Calculated properties

Si3GeSn2 (P3m1, No. 156), neutral tin-site vacancy (site 2 of 2), 24-site supercell | r2SCAN+SOC | density of electronic states g(E) within roughly 0.4 eV on either side of the Fermi level: 0.255 states/eV per atom